First-principles data

Task: estimate the r²SCAN-D4/SMD//B3LYP-D4 result for Si–N bond cleavage in the silicon nitride cluster model Si(NH2)F2-NHSiH3 by two HF molecules in aqueous solution (3 more waters included explicitly, 1 mol dm⁻³ etchant with its components already associated, proceeds associatively, not by the lowest path found) (remark: this method missed its lab check; rough, as a constrained structure stands in for a saddle; ωB97M-V's Si-N barriers are far below those from measured etch rates).
Answer: Δ‡G at 25 °C (greatest increase from the reactants or any preceding local minimum) 50.4 kJ/mol

Task: estimate the LC-ωPBE-D3(BJ)/SMD//B3LYP-D4 result for the wet-etch step in which HF in water breaks the Ge-Si bond of the SiGe cluster model Ge(SiH3)(OH)2-SiH3 (cluster-continuum, 1 added explicit waters, etchant at 1 M, direct pathway without adduct intermediate) (remark: this method missed its lab check; ωB97M-V's barriers for Ge and SiGe are far above those from measured etch rates).
Answer: Δ‡G at 25 °C (greatest increase from the reactants or any preceding local minimum) 198.7 kJ/mol and log10 of the pseudo-first-order Eyring rate constant per bond in s⁻¹ at 25 °C and 1 mol/L etchant -22.0

Task: estimate the r²SCAN-D4/SMD//B3LYP-D4 result for the aqueous oxidation of the Si-Si bond of SiH(SiH3)(OH)-SiH3 (a cluster model of silicon) by H2O2 with HF (3 further explicit waters, etchant at 1 mol/L, its parts already together, an alternative to the lowest path found, multistep oxidation) (remark: this method missed its lab check).
Answer: Δ‡G at 25 °C (greatest increase from the reactants or any preceding local minimum) 58.1 kJ/mol

Q: What does PBE0-D3(BJ)/SMD//B3LYP-D4 give for the aqueous oxidation of the Si-Sb bond of SiH2(OH)-SbH2 (a cluster model of antimony-doped silicon) by H2O2 with HF (3 further explicit waters, etchant at 1 mol/L, its parts already together, a second alternative to the lowest path found, multistep oxidation) (remark: this method missed its lab check)?
A: The Δ‡G at 25 °C (greatest increase from the reactants or any preceding local minimum) is 83.9 kJ/mol.

Task: estimate the ωB97M-V/C-PCM//B3LYP-D4 result for the aqueous cleavage of the Si-N bond of Si(CH3)(NH2)2-NHSiH3 (a cluster model of SiCN) by F⁻ with NH4⁺ (3 further explicit waters, etchant at 1 mol/L, its parts already together, an alternative to the lowest path found, associative path) (remark: this method missed its lab check; ωB97M-V's Si-N barriers are far below those from measured etch rates).
Answer: Δ‡G at 25 °C (greatest increase from the reactants or any preceding local minimum) 78.5 kJ/mol

Task: estimate the LC-ωPBE-D3(BJ)/SMD//B3LYP-D4 result for the Sc-O cleavage reaction in the wet etch of Sc silicate by aqueous OH⁻ (model cluster Sc(OH)2(H2O)-OSi(OH)3) (hydrolytic pathway, 1 M etchant, 3 added explicit waters) (remark: this method missed its lab check; the metal has fewer neighbors than in many solids, so may react far more easily than its film; the metal may hold too few waters; ωB97M-V's barriers on metals are below measured ones; forms with a further bridge, which can be much lower, were left out).
Answer: Δ‡G at 25 °C (greatest increase from the reactants or any preceding local minimum) 40.5 kJ/mol and log10 of the pseudo-first-order Eyring rate constant per bond in s⁻¹ at 25 °C and 1 mol/L etchant 5.7

Task: estimate the ωB97M-V/SMD//B3LYP-D4 result for the aqueous cleavage of the Si-P bond of SiH2(OH)-PH2 (a cluster model of phosphorus-doped silicon) by acid hydrolysis with H3O⁺ (3 further explicit waters, etchant at 1 mol/L, direct path with no adduct) (remark: this method missed its lab check; probably too high, as the hydronium must stay beside the bond).
Answer: Δ‡G at 25 °C (greatest increase from the reactants or any preceding local minimum) 80.6 kJ/mol, log10 of the pseudo-first-order Eyring rate constant per bond in s⁻¹ at 25 °C and 1 mol/L etchant -1.3 and log k2 (Eyring, per bond, k2 in M⁻¹ s⁻¹, 25 °C, infinite dilution) -1.3

Task: estimate the ωB97M-V/C-PCM//B3LYP-D4 result for HO2⁻ (O-O intact) cleavage of the Ti-N bond of Ti(OH)3-NH2 in aqueous solution, a cluster model of the oxidised surface of Ti nitride (pathway with the entering group first bound to the metal, at 1 M etchant with 3 more explicit waters) (remark: this method missed its lab check; the metal has fewer neighbors than in many solids, so may react far more easily than its film; the metal may hold too few waters; ωB97M-V's barriers on metals are below measured ones).
Answer: Δ‡G at 25 °C (greatest increase from the reactants or any preceding local minimum) 26.2 kJ/mol and log10 of the pseudo-first-order Eyring rate constant per bond in s⁻¹ at 25 °C and 1 mol/L etchant 8.2